First-principles data

hybrid DFT (HSE06) predicts that SbB3O6 (space group P213) has a net magnetic moment of 0.00 μB/atom.